tetragonal Hf2TaC3 (0 0 1) (I4/mmm), 13.6-Å-thick slab / PBEsol / density of states within about 0.2 eV of the Fermi energy: 0.184 states/eV per atom
rhombohedral BiSbS3 (R3m), 2D slab, 1 monolayer / LDA (VWN) / computed band gap: 0.8 eV